Relaxed structures from a DFT study of Ag at the coincidence interface of Cu(111) with Mo(110)

They can include metastable forms and reference structures, such as a clean host or a free molecule. Learned potentials proposed many of the starting structures, and made any amorphous part.

A periodic cell (AgCu119Mo64), relaxed in r2SCAN with the first 36 atoms held:
184
Lattice="0 8.7579 0 -12.641 0 0 0 0.8356 21.565" pbc="T T T"
Mo -6.315 2.21 18.606
Mo -3.156 2.21 18.606
Mo -12.635 2.297 18.583
Mo -9.477 2.297 18.583
Mo -7.895 4.444 18.608
Mo -4.735 4.381 18.596
Mo -1.576 4.444 18.608
Mo -11.056 4.502 18.569
Mo -6.315 6.589 18.606
Mo -3.156 6.589 18.606
Mo -12.635 6.676 18.583
Mo -9.477 6.676 18.583
Mo -7.895 8.823 18.608
Mo -4.735 8.76 18.596
Mo -1.576 8.823 18.608
Mo -11.056 8.881 18.569
Cu -12.337 0.943 20.82
Cu -9.775 0.943 20.82
Cu -4.735 1.408 20.832
Cu -11.056 3.079 20.787
Cu -12.337 5.322 20.82
Cu -9.775 5.322 20.82
Cu -4.735 5.787 20.832
Cu -11.056 7.458 20.787
Cu -7.267 1.236 20.907
Cu -2.204 1.236 20.907
Cu -8.517 3.266 20.888
Cu -0.954 3.266 20.888
Cu -6.01 3.55 20.863
Cu -3.46 3.55 20.863
Cu -7.267 5.615 20.907
Cu -2.204 5.615 20.907
Cu -8.517 7.645 20.888
Cu -0.954 7.645 20.888
Cu -6.01 7.929 20.863
Cu -3.46 7.929 20.863
Cu -12.324 1.748 1.343
Cu -9.783 1.748 1.344
Cu -11.054 3.923 1.326
Cu -12.323 6.129 1.339
Cu -9.784 6.129 1.341
Cu -11.054 8.303 1.326
Cu -7.236 1.849 1.398
Cu -2.231 1.849 1.398
Cu -4.734 1.899 1.385
Cu -8.509 3.984 1.373
Cu -0.958 3.983 1.371
Cu -5.981 4.077 1.394
Cu -3.488 4.077 1.394
Cu -7.237 6.23 1.398
Cu -2.231 6.229 1.398
Cu -4.734 6.28 1.386
Cu -8.507 8.363 1.376
Cu -0.96 8.363 1.375
Cu -5.98 8.455 1.398
Cu -3.488 8.454 1.399
Cu -11.053 1.067 3.395
Cu -8.517 1.092 3.426
Cu -0.947 1.091 3.428
Cu -12.318 3.262 3.402
Cu -9.787 3.263 3.401
Cu -7.252 3.304 3.446
Cu -2.211 3.303 3.447
Cu -11.053 5.447 3.39
Cu -8.523 5.474 3.418
Cu -0.941 5.473 3.419
Cu -12.318 7.643 3.402
Cu -9.788 7.644 3.401
Cu -5.987 1.125 3.466
Cu -3.475 1.125 3.467
Cu -4.731 3.321 3.463
Cu -5.989 5.508 3.462
Cu -3.474 5.508 3.463
Cu -7.25 7.682 3.457
Cu -4.731 7.697 3.475
Cu -2.213 7.681 3.458
Cu -12.305 0.356 5.467
Cu -9.79 0.355 5.467
Cu -7.256 0.384 5.515
Cu -4.726 0.4 5.54
Cu -2.196 0.386 5.515
Cu -11.047 2.541 5.462
Cu -8.526 2.556 5.483
Cu -5.992 2.588 5.517
Cu -3.459 2.589 5.517
Cu -0.927 2.557 5.482
Cu -12.301 4.736 5.462
Cu -9.794 4.735 5.462
Cu -7.272 4.772 5.49
Cu -4.726 4.791 5.523
Cu -2.18 4.774 5.49
Cu -11.047 6.922 5.461
Cu -8.529 6.938 5.484
Cu -0.924 6.94 5.484
Cu -5.989 6.966 5.544
Cu -3.462 6.967 5.544
Cu -12.288 1.791 7.537
Cu -9.801 1.79 7.536
Cu -11.044 3.969 7.544
Cu -8.555 4.015 7.531
Cu -0.893 4.016 7.533
Cu -6.039 4.109 7.524
Cu -3.41 4.11 7.525
Cu -12.287 6.171 7.538
Cu -9.801 6.17 7.537
Cu -11.044 8.347 7.548
Cu -8.546 8.396 7.539
Cu -0.902 8.397 7.541
Cu -7.27 1.871 7.564
Cu -4.725 1.9 7.58
Cu -2.178 1.872 7.566
Cu -7.28 6.257 7.569
Cu -4.724 6.284 7.636
Cu -2.169 6.258 7.571
Cu -5.996 8.468 7.603
Cu -3.453 8.469 7.605
Cu -8.54 1.096 9.6
Cu -0.905 1.097 9.602
Cu -12.296 3.156 9.643
Cu -9.791 3.156 9.64
Cu -7.324 3.418 9.617
Cu -2.12 3.419 9.619
Cu -8.53 5.469 9.601
Cu -0.916 5.469 9.603
Cu -12.308 7.532 9.645
Cu -9.78 7.532 9.642
Cu -7.295 7.835 9.631
Cu -2.15 7.837 9.632
Cu -11.044 0.913 9.675
Cu -6.033 1.327 9.69
Cu -3.409 1.329 9.691
Ag -4.722 3.623 9.673
Cu -11.044 5.3 9.673
Cu -6.048 5.817 9.722
Cu -3.394 5.818 9.723
Cu -4.721 7.989 9.734
Mo -7.881 2.236 11.907
Mo -1.566 2.24 11.909
Mo -11.043 2.296 11.916
Mo -12.622 4.47 11.908
Mo -9.465 4.468 11.906
Mo -7.887 6.616 11.908
Mo -1.561 6.62 11.909
Mo -11.043 6.677 11.916
Mo -12.626 8.85 11.908
Mo -9.46 8.847 11.906
Mo -6.302 8.759 11.941
Mo -3.147 8.761 11.941
Mo -4.725 2.155 11.988
Mo -6.325 4.395 11.961
Mo -3.124 4.396 11.962
Mo -4.725 6.559 11.96
Mo -12.63 2.266 14.129
Mo -9.469 2.265 14.129
Mo -7.891 4.431 14.14
Mo -1.567 4.431 14.14
Mo -11.049 4.467 14.127
Mo -12.629 6.646 14.13
Mo -9.47 6.645 14.131
Mo -11.049 8.845 14.128
Mo -7.891 8.809 14.139
Mo -1.567 8.809 14.139
Mo -6.31 2.215 14.152
Mo -3.148 2.215 14.153
Mo -4.729 4.399 14.161
Mo -6.311 6.598 14.155
Mo -3.147 6.599 14.156
Mo -4.729 8.771 14.165
Mo -7.892 2.248 16.381
Mo -4.73 2.213 16.391
Mo -1.568 2.249 16.382
Mo -11.051 2.283 16.365
Mo -6.312 4.413 16.388
Mo -3.148 4.413 16.389
Mo -12.631 4.463 16.371
Mo -9.471 4.462 16.371
Mo -7.892 6.627 16.381
Mo -4.73 6.591 16.393
Mo -1.569 6.628 16.382
Mo -11.051 6.662 16.366
Mo -12.631 8.842 16.37
Mo -9.47 8.841 16.371
Mo -6.313 8.792 16.39
Mo -3.148 8.792 16.391

A periodic cell (AgCu119Mo64), relaxed in r2SCAN with the first 36 atoms held:
184
Lattice="0 8.7579 0 -12.641 0 0 0 0.8356 21.565" pbc="T T T"
Mo -6.315 2.21 18.606
Mo -3.156 2.21 18.606
Mo -12.635 2.297 18.583
Mo -9.477 2.297 18.583
Mo -7.895 4.444 18.608
Mo -4.735 4.381 18.596
Mo -1.576 4.444 18.608
Mo -11.056 4.502 18.569
Mo -6.315 6.589 18.606
Mo -3.156 6.589 18.606
Mo -12.635 6.676 18.583
Mo -9.477 6.676 18.583
Mo -7.895 8.823 18.608
Mo -4.735 8.76 18.596
Mo -1.576 8.823 18.608
Mo -11.056 8.881 18.569
Cu -12.337 0.943 20.82
Cu -9.775 0.943 20.82
Cu -4.735 1.408 20.832
Cu -11.056 3.079 20.787
Cu -12.337 5.322 20.82
Cu -9.775 5.322 20.82
Cu -4.735 5.787 20.832
Cu -11.056 7.458 20.787
Cu -7.267 1.236 20.907
Cu -2.204 1.236 20.907
Cu -8.517 3.266 20.888
Cu -0.954 3.266 20.888
Cu -6.01 3.55 20.863
Cu -3.46 3.55 20.863
Cu -7.267 5.615 20.907
Cu -2.204 5.615 20.907
Cu -8.517 7.645 20.888
Cu -0.954 7.645 20.888
Cu -6.01 7.929 20.863
Cu -3.46 7.929 20.863
Cu -12.335 1.732 1.338
Cu -9.795 1.735 1.343
Cu -11.065 3.908 1.323
Cu -12.335 6.111 1.338
Cu -9.795 6.115 1.343
Cu -11.065 8.287 1.325
Cu -7.251 1.838 1.404
Cu -2.245 1.835 1.395
Cu -4.749 1.888 1.388
Cu -8.52 3.972 1.376
Cu -0.972 3.968 1.368
Cu -5.996 4.066 1.4
Cu -3.504 4.065 1.393
Cu -7.251 6.219 1.4
Cu -2.245 6.216 1.395
Cu -4.75 6.269 1.385
Cu -0.971 8.347 1.371
Cu -8.522 8.351 1.378
Cu -5.995 8.446 1.399
Cu -3.501 8.444 1.397
Cu -11.076 1.038 3.392
Cu -8.546 1.071 3.432
Cu -0.968 1.063 3.418
Cu -12.341 3.236 3.394
Cu -9.81 3.24 3.4
Cu -2.238 3.278 3.442
Cu -11.075 5.42 3.392
Cu -0.969 5.444 3.416
Cu -8.542 5.453 3.425
Cu -12.34 7.609 3.398
Cu -9.814 7.619 3.408
Cu -6.014 1.109 3.471
Cu -3.497 1.105 3.468
Cu -7.277 3.284 3.458
Cu -4.756 3.301 3.471
Cu -6.015 5.49 3.466
Cu -3.503 5.488 3.458
Cu -7.277 7.665 3.455
Cu -4.757 7.682 3.469
Cu -2.234 7.657 3.451
Cu -12.34 0.296 5.452
Cu -9.83 0.32 5.48
Cu -7.296 0.364 5.515
Cu -4.76 0.386 5.537
Cu -2.222 0.351 5.508
Cu -11.082 2.499 5.453
Cu -8.566 2.527 5.493
Cu -0.963 2.518 5.464
Cu -6.027 2.57 5.534
Cu -3.493 2.562 5.527
Cu -12.34 4.696 5.457
Cu -9.819 4.702 5.46
Cu -7.295 4.743 5.511
Cu -2.238 4.735 5.484
Cu -4.766 4.767 5.529
Cu -11.083 6.876 5.473
Cu -8.562 6.91 5.487
Cu -3.497 6.946 5.524
Cu -0.96 6.889 5.481
Cu -6.027 6.952 5.529
Cu -12.344 1.688 7.48
Cu -11.069 3.931 7.51
Cu -8.576 3.982 7.542
Cu -0.987 3.975 7.494
Cu -9.831 6.129 7.542
Cu -0.957 8.313 7.544
Cu -8.583 8.363 7.546
Cu -9.851 1.747 7.559
Cu -7.313 1.848 7.568
Cu -2.217 1.819 7.564
Cu -4.769 1.899 7.601
Cu -6.04 4.083 7.586
Cu -3.515 4.064 7.569
Cu -12.34 6.104 7.563
Cu -7.308 6.231 7.564
Cu -2.235 6.194 7.551
Cu -4.773 6.283 7.596
Cu -11.09 8.283 7.569
Cu -3.498 8.445 7.584
Cu -6.037 8.461 7.59
Cu -1.052 0.912 9.634
Cu -8.536 1.051 9.607
Ag -12.382 3.066 9.629
Cu -2.327 3.344 9.601
Cu -7.281 3.4 9.625
Cu -8.526 5.435 9.604
Cu -1.04 5.393 9.626
Cu -2.287 7.672 9.607
Cu -7.289 7.78 9.626
Cu -11.056 0.813 9.712
Cu -6.041 1.325 9.688
Cu -3.521 1.276 9.661
Cu -9.747 3.127 9.656
Cu -4.793 3.543 9.704
Cu -11.047 5.29 9.677
Cu -3.536 5.649 9.657
Cu -6.042 5.711 9.687
Cu -12.384 7.449 9.682
Cu -9.781 7.489 9.652
Cu -4.778 7.925 9.706
Mo -7.867 2.23 11.907
Mo -4.709 2.185 11.942
Mo -1.554 2.25 11.918
Mo -6.289 4.384 11.933
Mo -3.124 4.398 11.924
Mo -9.45 4.464 11.913
Mo -7.871 6.607 11.909
Mo -4.707 6.565 11.942
Mo -1.54 6.637 11.914
Mo -11.025 6.68 11.926
Mo -9.443 8.839 11.914
Mo -6.288 8.76 11.933
Mo -3.121 8.777 11.92
Mo -12.6 8.86 11.928
Mo -11.001 2.282 11.963
Mo -12.601 4.506 11.96
Mo -6.298 2.219 14.145
Mo -3.138 2.227 14.142
Mo -12.621 2.272 14.141
Mo -9.454 2.265 14.139
Mo -7.877 4.431 14.137
Mo -4.718 4.403 14.147
Mo -1.558 4.443 14.139
Mo -11.039 4.473 14.14
Mo -9.456 6.646 14.136
Mo -6.298 6.598 14.145
Mo -3.138 6.607 14.143
Mo -12.621 6.659 14.146
Mo -11.038 8.844 14.144
Mo -7.876 8.81 14.139
Mo -4.718 8.781 14.147
Mo -1.559 8.82 14.141
Mo -7.882 2.249 16.382
Mo -4.723 2.216 16.385
Mo -11.044 2.285 16.37
Mo -1.565 2.254 16.382
Mo -6.304 4.415 16.385
Mo -3.144 4.418 16.385
Mo -12.626 4.466 16.375
Mo -9.461 4.462 16.374
Mo -7.882 6.628 16.381
Mo -4.723 6.596 16.386
Mo -1.565 6.633 16.383
Mo -11.044 6.663 16.372
Mo -12.626 8.846 16.377
Mo -9.461 8.841 16.374
Mo -6.303 8.794 16.386
Mo -3.143 8.798 16.385

A periodic cell (AgCu119Mo64), relaxed in r2SCAN with the first 36 atoms held:
184
Lattice="0 8.7579 0 -12.641 0 0 0 0.8356 21.565" pbc="T T T"
Mo -6.315 2.21 18.606
Mo -3.156 2.21 18.606
Mo -12.635 2.297 18.583
Mo -9.477 2.297 18.583
Mo -7.895 4.444 18.608
Mo -4.735 4.381 18.596
Mo -1.576 4.444 18.608
Mo -11.056 4.502 18.569
Mo -6.315 6.589 18.606
Mo -3.156 6.589 18.606
Mo -12.635 6.676 18.583
Mo -9.477 6.676 18.583
Mo -7.895 8.823 18.608
Mo -4.735 8.76 18.596
Mo -1.576 8.823 18.608
Mo -11.056 8.881 18.569
Cu -12.337 0.943 20.82
Cu -9.775 0.943 20.82
Cu -4.735 1.408 20.832
Cu -11.056 3.079 20.787
Cu -12.337 5.322 20.82
Cu -9.775 5.322 20.82
Cu -4.735 5.787 20.832
Cu -11.056 7.458 20.787
Cu -7.267 1.236 20.907
Cu -2.204 1.236 20.907
Cu -8.517 3.266 20.888
Cu -0.954 3.266 20.888
Cu -6.01 3.55 20.863
Cu -3.46 3.55 20.863
Cu -7.267 5.615 20.907
Cu -2.204 5.615 20.907
Cu -8.517 7.645 20.888
Cu -0.954 7.645 20.888
Cu -6.01 7.929 20.863
Cu -3.46 7.929 20.863
Cu -12.328 1.735 1.336
Cu -9.787 1.736 1.34
Cu -11.057 3.91 1.321
Cu -12.328 6.111 1.339
Cu -9.789 6.116 1.345
Cu -11.057 8.287 1.323
Cu -7.243 1.84 1.402
Cu -2.238 1.838 1.394
Cu -4.74 1.891 1.389
Cu -8.51 3.976 1.371
Cu -0.965 3.971 1.368
Cu -5.986 4.07 1.397
Cu -3.497 4.07 1.393
Cu -7.242 6.222 1.4
Cu -2.235 6.218 1.4
Cu -4.74 6.273 1.387
Cu -0.964 8.348 1.37
Cu -8.514 8.352 1.378
Cu -5.986 8.448 1.4
Cu -3.492 8.446 1.399
Cu -11.06 1.041 3.384
Cu -8.531 1.074 3.43
Cu -0.956 1.068 3.414
Cu -12.327 3.241 3.39
Cu -9.789 3.247 3.389
Cu -2.231 3.288 3.437
Cu -11.061 5.418 3.397
Cu -0.954 5.443 3.425
Cu -8.527 5.457 3.425
Cu -12.326 7.606 3.392
Cu -9.799 7.621 3.408
Cu -5.999 1.114 3.471
Cu -3.483 1.11 3.47
Cu -7.258 3.291 3.45
Cu -4.744 3.309 3.468
Cu -5.998 5.496 3.467
Cu -3.487 5.494 3.466
Cu -7.262 7.669 3.456
Cu -4.74 7.687 3.473
Cu -2.218 7.662 3.456
Cu -12.319 0.285 5.425
Cu -11.034 2.522 5.423
Cu -0.966 2.542 5.441
Cu -9.808 0.324 5.48
Cu -7.274 0.367 5.516
Cu -4.74 0.392 5.542
Cu -2.202 0.361 5.515
Cu -8.528 2.535 5.479
Cu -6.005 2.578 5.531
Cu -3.486 2.573 5.524
Cu -12.317 4.694 5.476
Cu -9.793 4.707 5.467
Cu -7.269 4.749 5.511
Cu -2.218 4.74 5.501
Cu -4.743 4.774 5.537
Cu -11.059 6.875 5.473
Cu -8.539 6.913 5.49
Cu -0.941 6.889 5.484
Cu -6.005 6.956 5.534
Cu -3.476 6.953 5.533
Cu -9.74 1.757 7.542
Cu -8.54 3.982 7.543
Cu -0.959 4.012 7.546
Ag -12.304 1.743 7.568
Cu -7.267 1.847 7.568
Cu -2.257 1.841 7.565
Cu -4.757 1.902 7.607
Cu -11.028 3.974 7.562
Cu -6.012 4.082 7.595
Cu -3.491 4.072 7.591
Cu -12.31 6.121 7.564
Cu -9.795 6.127 7.553
Cu -7.28 6.225 7.569
Cu -2.216 6.2 7.566
Cu -4.749 6.282 7.608
Cu -11.03 8.253 7.578
Cu -0.957 8.291 7.553
Cu -8.543 8.353 7.551
Cu -3.483 8.447 7.594
Cu -6.011 8.456 7.596
Cu -8.514 1.049 9.614
Cu -7.274 3.39 9.626
Cu -2.231 3.359 9.617
Cu -8.519 5.42 9.61
Cu -0.979 5.401 9.629
Cu -2.244 7.72 9.62
Cu -7.268 7.771 9.628
Cu -11.04 0.844 9.747
Cu -1.018 0.997 9.674
Cu -6.018 1.329 9.694
Cu -3.496 1.31 9.679
Cu -12.367 3.112 9.742
Cu -9.792 3.11 9.653
Cu -4.751 3.558 9.716
Cu -11.067 5.255 9.701
Cu -6.017 5.707 9.689
Cu -3.486 5.676 9.676
Cu -12.357 7.478 9.676
Cu -9.769 7.48 9.668
Cu -4.749 7.938 9.716
Mo -7.879 2.233 11.911
Mo -4.718 2.184 11.949
Mo -11.03 2.299 11.941
Mo -1.555 2.255 11.923
Mo -6.299 4.383 11.932
Mo -3.135 4.393 11.931
Mo -12.613 4.488 11.936
Mo -9.459 4.465 11.912
Mo -7.879 6.609 11.909
Mo -4.716 6.563 11.945
Mo -1.552 6.63 11.915
Mo -11.035 6.681 11.929
Mo -9.45 8.843 11.92
Mo -6.297 8.761 11.934
Mo -3.131 8.776 11.928
Mo -12.609 8.854 11.933
Mo -6.304 2.22 14.146
Mo -3.143 2.224 14.148
Mo -12.626 2.272 14.141
Mo -9.462 2.268 14.137
Mo -7.884 4.433 14.138
Mo -1.565 4.441 14.143
Mo -11.043 4.471 14.14
Mo -9.462 6.645 14.136
Mo -6.304 6.598 14.146
Mo -3.143 6.604 14.146
Mo -12.626 6.652 14.142
Mo -11.043 8.847 14.14
Mo -7.882 8.81 14.139
Mo -1.565 8.817 14.142
Mo -4.724 4.402 14.151
Mo -4.723 8.78 14.15
Mo -7.886 2.249 16.382
Mo -4.727 2.216 16.387
Mo -11.047 2.285 16.37
Mo -1.568 2.253 16.384
Mo -6.308 4.415 16.386
Mo -3.147 4.418 16.387
Mo -12.63 4.466 16.375
Mo -9.465 4.463 16.374
Mo -7.886 6.628 16.381
Mo -4.727 6.595 16.387
Mo -1.568 6.632 16.384
Mo -11.047 6.663 16.37
Mo -12.629 8.845 16.375
Mo -9.465 8.842 16.374
Mo -6.307 8.794 16.386
Mo -3.147 8.796 16.387

A periodic cell (AgCu119Mo64), relaxed in r2SCAN with the first 36 atoms held:
184
Lattice="0 8.7579 0 -12.641 0 0 0 0.8356 21.565" pbc="T T T"
Mo -6.315 2.21 18.606
Mo -3.156 2.21 18.606
Mo -12.635 2.297 18.583
Mo -9.477 2.297 18.583
Mo -7.895 4.444 18.608
Mo -4.735 4.381 18.596
Mo -1.576 4.444 18.608
Mo -11.056 4.502 18.569
Mo -6.315 6.589 18.606
Mo -3.156 6.589 18.606
Mo -12.635 6.676 18.583
Mo -9.477 6.676 18.583
Mo -7.895 8.823 18.608
Mo -4.735 8.76 18.596
Mo -1.576 8.823 18.608
Mo -11.056 8.881 18.569
Cu -12.337 0.943 20.82
Cu -9.775 0.943 20.82
Cu -4.735 1.408 20.832
Cu -11.056 3.079 20.787
Cu -12.337 5.322 20.82
Cu -9.775 5.322 20.82
Cu -4.735 5.787 20.832
Cu -11.056 7.458 20.787
Cu -7.267 1.236 20.907
Cu -2.204 1.236 20.907
Cu -8.517 3.266 20.888
Cu -0.954 3.266 20.888
Cu -6.01 3.55 20.863
Cu -3.46 3.55 20.863
Cu -7.267 5.615 20.907
Cu -2.204 5.615 20.907
Cu -8.517 7.645 20.888
Cu -0.954 7.645 20.888
Cu -6.01 7.929 20.863
Cu -3.46 7.929 20.863
Cu -12.312 1.743 1.338
Cu -9.774 1.744 1.345
Cu -11.041 3.921 1.322
Cu -12.314 6.123 1.343
Cu -9.773 6.126 1.343
Cu -11.045 8.298 1.328
Cu -7.227 1.846 1.4
Cu -2.221 1.843 1.395
Cu -4.726 1.896 1.384
Cu -8.498 3.981 1.373
Cu -0.948 3.978 1.369
Cu -5.973 4.076 1.394
Cu -3.48 4.072 1.394
Cu -7.227 6.227 1.398
Cu -2.221 6.219 1.398
Cu -4.724 6.275 1.389
Cu -8.498 8.36 1.376
Cu -3.478 8.449 1.396
Cu -0.948 8.355 1.371
Cu -5.97 8.453 1.399
Cu -11.033 1.058 3.399
Cu -8.5 1.087 3.428
Cu -0.922 1.078 3.415
Cu -12.288 3.257 3.389
Cu -9.766 3.259 3.402
Cu -2.193 3.294 3.442
Cu -11.029 5.441 3.395
Cu -8.5 5.468 3.425
Cu -0.924 5.455 3.428
Cu -12.298 7.631 3.407
Cu -9.768 7.638 3.405
Cu -2.192 7.66 3.444
Cu -5.969 1.121 3.47
Cu -3.457 1.117 3.459
Cu -7.235 3.3 3.45
Cu -4.723 3.318 3.458
Cu -5.971 5.504 3.467
Cu -3.456 5.492 3.47
Cu -7.232 7.678 3.454
Cu -4.711 7.692 3.475
Cu -0.866 2.559 5.437
Cu -12.274 0.34 5.475
Cu -9.758 0.343 5.476
Cu -2.163 0.341 5.469
Cu -7.232 0.377 5.514
Cu -4.696 0.403 5.546
Cu -11.004 2.529 5.465
Cu -8.497 2.547 5.485
Cu -5.975 2.585 5.531
Cu -3.467 2.6 5.486
Cu -12.261 4.725 5.464
Cu -9.755 4.724 5.472
Cu -2.165 4.747 5.518
Cu -7.234 4.759 5.511
Cu -4.708 4.782 5.538
Cu -11.011 6.91 5.469
Cu -8.497 6.926 5.488
Cu -3.436 6.947 5.531
Cu -0.893 6.911 5.485
Cu -5.966 6.966 5.536
Cu -8.499 3.989 7.547
Cu -0.832 4.061 7.546
Cu -12.225 6.161 7.546
Cu -12.184 1.765 7.55
Cu -9.733 1.766 7.553
Cu -7.242 1.849 7.568
Cu -4.741 1.919 7.619
Ag -2.138 1.865 7.581
Cu -10.986 3.949 7.556
Cu -5.971 4.091 7.595
Cu -3.447 4.143 7.61
Cu -9.745 6.143 7.554
Cu -7.238 6.229 7.568
Cu -2.142 6.247 7.574
Cu -4.708 6.291 7.615
Cu -10.98 8.322 7.563
Cu -0.833 8.34 7.552
Cu -8.497 8.364 7.55
Cu -3.452 8.414 7.594
Cu -5.969 8.464 7.598
Cu -8.456 1.03 9.621
Cu -12.278 3.152 9.636
Cu -7.209 3.374 9.62
Cu -8.458 5.407 9.62
Cu -0.88 5.495 9.605
Cu -7.207 7.753 9.623
Cu -2.143 7.829 9.632
Cu -10.979 0.892 9.689
Cu -0.842 1.067 9.667
Cu -5.962 1.327 9.691
Cu -9.72 3.112 9.664
Cu -2.139 3.485 9.679
Cu -4.683 3.592 9.726
Cu -10.998 5.272 9.685
Cu -5.956 5.705 9.684
Cu -3.403 5.76 9.707
Cu -12.26 7.53 9.657
Cu -9.713 7.486 9.67
Cu -4.684 7.971 9.729
Cu -3.42 1.381 9.766
Mo -7.899 2.245 11.909
Mo -1.58 2.233 11.925
Mo -11.059 2.296 11.918
Mo -6.321 4.393 11.931
Mo -3.167 4.39 11.949
Mo -12.64 4.464 11.905
Mo -9.478 4.472 11.915
Mo -7.897 6.623 11.909
Mo -1.577 6.612 11.912
Mo -11.052 6.67 11.924
Mo -12.626 8.836 11.931
Mo -6.317 8.772 11.933
Mo -3.155 8.756 11.95
Mo -9.473 8.85 11.918
Mo -4.747 2.19 11.96
Mo -4.741 6.564 11.952
Mo -6.32 2.223 14.149
Mo -12.64 2.266 14.133
Mo -9.477 2.269 14.133
Mo -7.899 4.436 14.139
Mo -1.577 4.432 14.14
Mo -11.059 4.465 14.131
Mo -12.639 6.64 14.135
Mo -9.476 6.646 14.135
Mo -6.319 6.601 14.148
Mo -11.057 8.845 14.134
Mo -7.898 8.815 14.139
Mo -1.577 8.807 14.144
Mo -3.157 2.218 14.153
Mo -4.739 4.402 14.157
Mo -3.157 6.597 14.154
Mo -4.738 8.779 14.156
Mo -4.736 2.215 16.389
Mo -1.575 2.249 16.383
Mo -11.056 2.283 16.367
Mo -7.896 2.25 16.381
Mo -6.317 4.415 16.387
Mo -3.154 4.414 16.389
Mo -12.637 4.462 16.373
Mo -9.475 4.463 16.372
Mo -7.896 6.629 16.382
Mo -4.736 6.594 16.389
Mo -1.575 6.627 16.384
Mo -11.056 6.661 16.367
Mo -12.637 8.841 16.372
Mo -9.474 8.842 16.372
Mo -6.316 8.794 16.387
Mo -3.154 8.793 16.39
